| formula | symmetry | case | functional | result |
|---|---|---|---|---|
| Pd3S | Cmcm | spin-orbit: if heavy | phonons alone in r²SCAN, at 300 K | phonon contribution to the electrical resistivity at 300 K at the r2SCAN level, with any spin-orbit coupling (SOC) correction included 30.05 μΩ cm; conduction-electron mean free path at 300 K calculated with r2SCAN plus any correction for spin-orbit interaction 10.9 nm |
| Ni2Te3O8 | C2/c | - | DFT-r2SCAN | largest site-resolved magnetic moment 1.63 μ_B; J_s 0.00 T; min(E_non-FM) − E_FM -15 meV per magnetic atom |
| TlAg4In3S8 | P-4m2 | - | r²SCAN+rVV10 | atomic volume 24.4 Å³ per atom |
| K2Ta4O11 | R-3c | nonmagnetic calculation | DFT-r2SCAN | atomic volume 12.4 Å³ per atom |
| Ge3Si (100) | I-42d | - | DFT-r2SCAN | γ_surf 1.23 J/m^2 |
| TiV2C3 | P-3m1 | - | DFT-r2SCAN | atomic volume 9.3 Å³ per atom |
| Be16BC7 | P4/mmm | - | DFT-r2SCAN | density ρ 2.41 g/cm3; formation energy with respect to competing phases 24 meV/atom; crystal binding energy relative to isolated atoms 5.25 eV/atom; N(E_F) 0.04 per eV per atom |
| AgCuIn2S4 | I-4 | - | DFT-r2SCAN | formation energy from the elements -0.60 eV/atom |
| Ca8MgNiPtCd | Imm2 | wavelength: 633, thickness: 10 | r²SCAN, for the best-conducting or the mean polarisation | energy of the first plasmon for the polarisation of highest conductivity or averaged over polarisations 9.81 eV |
| Be12SiB6 | Pmm2 | - | DFT-PBEsol | atomic volume 7.8 Å³ per atom |
| NbVO4 | C2/m | - | r²SCAN+U | net magnetization 0.00 μB per atom |
| tolovkite (IrSbS) | P2_13 | - | Meep, on r²SCAN+rVV10 with the gap of HSE06 | extinction ratio of the wire grid at 248 nm 41.1 dB; pass-axis transmittance of the wire grid at 248 nm 39 % |